[HSE12s] Nb2CSb (R-3m), (11-20) surface plane, 8.2 Å slab (remark: doubtful: it includes the strain energy of another functional's geometry): surface energy γ = 2.09 J/m²